{"formula": "aqueous conversion of [Ru(P2O7)(H2O)4]⁻ (octahedral, doublet, ligand bound by 2 phosphoryl O) to [Ru(H2P2O7)(OH)2(H2O)2]⁻ (octahedral, doublet, ligand bound by 2 phosphoryl O, protonated at phosphoryl O ×2)", "case": "balanced by liquid water; ligand, in any protonation state: pyrophosphate", "xc": "PBE0-D3(BJ)/SMD//B3LYP-D4 with no outer waters", "remark": "not checked against measurements", "standard Gibbs energy change (ΔG°, 25 °C) [kJ/mol]": 0.1}
{"formula": "CoCp(CO)2 adsorbed on bare Ti(0001)", "case": "coverage 0.84 per nm², intact", "xc": "vdW-DF2", "remark": "partly dissociated, with a bond stretched by over 18%", "shortest Co-Ti bond length between adsorbate and surface [Å]": 2.49}
{"formula": "N on O's site in amorphous In-Zn oxide (In:Zn = 1:1)", "case": "at an O site originally bonded to Zn at 1.96 Å, In at 2.02 Å, In at 2.14 Å", "xc": "HISS", "remark": "a learned potential made the glass; not checked against measurements, and a related check on crystals missed; one site in one model", "O vacancy filling energy relative to ½N₂ (q = 0 empty, q = -1 filled, EF at the CBM, negative if exothermic) [eV]": 0.78, "O vacancy filling energy relative to ½N₂ (q = +2 empty, q = -1 filled, EF at the CBM, negative if exothermic) [eV]": 0.58}
{"formula": "a-InGaZnO (In:Ga:Zn = 3:1:2)", "case": "O atom (bonded to 2 In, 1 Ga and 1 Zn at 1.92 to 2.37 Å), quenched structure 5, no defects", "xc": "HSE06 on r2SCAN geometries", "remark": "such values missed their lab check; a learned potential made the glass", "¹⁷O QCC (C_Q) [MHz]": 2.38}
{"formula": "a-SiO₂ with OH coverage of 4.1 nm⁻²", "case": "C atom (in a molecule with no bond to the surface; bonded to O and 2 C; one of 2 alike) of intact adsorbed acetylacetone (enol), surface coverage 0.69 nm⁻²", "xc": "r2SCAN+rVV10", "remark": "one small patch, and a learned potential made the glass; the surface is metastable, as it has a lower form", "r(C-O) [Å]": 1.27, "shortest C–C bond [Å]": 1.42, "d_max(C–C) [Å]": 1.49, "height h above the top non-H atom of the adsorbate-free slab [Å]": -0.1}
{"formula": "3C-carborundum", "sg": "F-43m", "case": "Al(C) center, atoms exchanged with reservoirs of the pure elements", "xc": "rev-vdW-DF2 with HSE06 band edges", "remark": "not checked against measurements", "formation energy with the Fermi level at midgap [eV]": 7.16, "q minimizing the formation energy E_f(q) at EF = Eg/2 above the VBM [e]": 1}
{"formula": "the reaction RhH(PF3)4* → Rh(PF3)4* + H* on Al/Rh-terminated RhAl(110)", "xc": "RPBE//rev-vdW-DF2", "remark": "this method puts whole depositions too far uphill", "reaction energy E_rxn, non-interacting separate adsorbates [eV]": -0.11}
{"formula": "gaseous WH5⁻", "case": "triplet, anion of: tungsten pentahydride", "xc": "ωB97X-D3(BJ)", "stockholder (Hirshfeld) charge on W [e]": -0.01, "least positive hydrogen partial atomic charge (Hirshfeld) [e]": -0.26, "highest net charge on an individual hydrogen atom from Hirshfeld population analysis [e]": -0.17, "net Hirshfeld spin population at the W site": 1.87, "minimum Hirshfeld atomic spin population ρs(H)": 0.02, "maximum Hirshfeld atomic spin population for H": 0.03}